Q: What does HSE06 give for Ru₂VZr (No. 123)?
A: The net magnetization is 0.3 Bohr magnetons per atom.

Q: What does r²SCAN+rVV10 give for Ruddlesden-Popper Sr3Fe2O6 (I4/mmm) (remark: not the ground state)?
A: The net magnetization is 0.9 Bohr magnetons per atom.

Task: estimate the PBEsol+D3(BJ) result for CuCl3 (C2/m) (-1.2% uniaxial strain along [001]).
Answer: net magnetization 0.0 Bohr magnetons per atom

Q: What does mBEEF give for L21 AlCo₂Ta (under uniaxial strain of -1.5% in the [110] direction)?
A: The net magnetization is 0.5 Bohr magnetons per atom.
In experiments on unstrained AlCo2Ta (L2_1, Fm-3m), the saturation moment per atom is 0.375 μB.

Q: What does mBEEF give for VSeTe (No. 156)?
A: The net magnetization is 0.4 Bohr magnetons per atom.

Task: estimate the r2SCAN result for NiCN₂ (No. 187) (P = 8 GPa).
Answer: net magnetization 0.0 Bohr magnetons per atom

Task: estimate the rVV10 result for VTe₂ (No. 187) ((0001) in-plane biaxial strain of +2%).
Answer: net magnetization 0.3 Bohr magnetons per atom

Task: estimate the HSE06 result for Ga₂Fe₂RhCo₃ (No. 69).
Answer: net magnetization 1.4 Bohr magnetons per atom